Calculated properties

Within DFT-PBE, ordered Ta$_{0.5}$Nb$_{0.5}$N (P-6m2, #187) is found to have a crystallographic density D$_x$ of 11.45 g/cm^3, a mean nearest-neighbour (NN) spacing of 2.235 angstrom, an a of 2.956 angstrom, a lattice parameter c of 5.784 angstrom and a mean bond length between the N site and its 6 nearest neighbours of 2.237 angstrom. Within r2SCAN+D3(BJ), MgCdSSe (R3m, #160) is found to have a calculated minimum vertical band gap of 1.760 eV. β-Cr2N (P-31m) was studied in DFT-PBEsol, where its crystallographic density D$_x$ equals 6.989 g/cm^3, its mean nearest-neighbour (NN) spacing equals 1.901 angstrom, its a equals 4.721 angstrom, its lattice parameter c equals 4.358 angstrom and its mean bond length between the Cr site and its 3 nearest neighbours equals 1.912 angstrom. Measurements on Cr2N (P-31m) find a density of 6.51 g/cm³ (hexagonal, theoretical) and a = 4.752, c = 4.429 Å. Within DFT-PBEsol, corundum (aluminium oxide) (pressure: 10 GPa) is found to have a frequency of the lowest Γ-point optical mode (negative values denote imaginary frequencies) of 319.8 cm-1 and an average electronic part of the relative permittivity of 3.223. When Al2O3 (R-3c) at ambient pressure is measured, the electronic permittivity is 3.1 (single crystal, 300 K).